DFT results

Calculations on the point defect Nᵢ in c-In₂O₃ (charge 0, spin 1/2, about C1 symmetry, nucleus: In with 6 O at 2.07 to 2.30 Å, 2.99 Å from the atom with the most spin) with PBEsol on HSE06 geometries (remark: the isotropic part lacks core polarization) yield an isotropic ¹¹⁵In hyperfine coupling a of -52.3 MHz and an axial ¹¹⁵In hyperfine coupling b (A∥ = a + 2b) of 0.90 MHz.
Calculations on the Hf_In–Oᵢ pair in InGaZnO₄ (#10) (Ga and Zn ordered in rows, charge 0, spin 1/2, on the In site with 6 O at a mean 2.19 Å, about Cs symmetry, nucleus: In with 6 O at 2.08 to 2.31 Å, 2.08 Å from the atom with the most spin, mean of 2 alike) with PBEsol on HSE06 geometries (remark: this charge is never the stable one; the isotropic part lacks core polarization) yield an isotropic ¹¹⁵In hyperfine coupling a of -88.6 MHz and an axial ¹¹⁵In hyperfine coupling b (A∥ = a + 2b) of -1.08 MHz.